Computed values

Compound & Symmetry & Case & Functional & Strain normal to the (001) plane [%] \\
\hline
NpSi3 & P4/mmm & +2.4% biaxial strain in the (001) plane & DFT-PBEsol & -1.078 \\